Simulation summary

Tl3AsSe3 [R3m], at 0.5 GPa / HSE03 / theoretical direct gap E_g,dir: 1.109 eV [experimental value: Tl3AsSe3 (R3m) at ambient pressure: band gap = 1.3 eV]